Compound	Space group	Method	Remark	Excess enthalpy over a mechanical mixture of P63/mmc BN and P63/mmc BP [meV per atom]
B3P2N	Cmcm	r²SCAN+rVV10	doubtful: the cell and its end members may not have kept one structure	151.4
B3PN2	Cmcm	r²SCANh	doubtful: it includes the strain energy of another functional's geometry	289.1
hexagonal B6P5N	#189	vdW-DF	doubtful: it includes the strain energy of another functional's geometry	146.7